DFT results

With DFT-r2SCAN, we obtain for an C interstitial at the Σ3 (112)[1-10] symmetric tilt grain boundary of CsCl-type RuAl (2.29 solute atoms per nm²) a minimum C-Ru distance of 1.95 Å, a minimum C-Al distance of 2.03 Å, a Bader partial charge on the C solute of -1.51 e and an extra boundary-normal displacement of the grains compared with the clean boundary (positive = expansion) of 0.14 Å.
Calculations on C at a (10-12)[1-210] STGB in hcp Ru (interstitial, 5.84 solute atoms per nm²) with DFT-r2SCAN yield a minimum C-Ru distance of 1.99 Å, a Bader partial charge on the C solute of -0.75 e and an extra boundary-normal displacement of the grains compared with the clean boundary (positive = expansion) of 0.30 Å.